Simulation summary

| crystal | symmetry | case | theory | misfit strain for the best simple lattice match to TiN(111) [%] | minimal coincident interface area (MCIA) with TiN(111) at 2% tolerance [Å²] |
|---|---|---|---|---|---|
| chromium molybdenum nitride (Cr3Mo3N5) | Cm | substrate: TiN(111) | r²SCAN | 5.8 | 93 |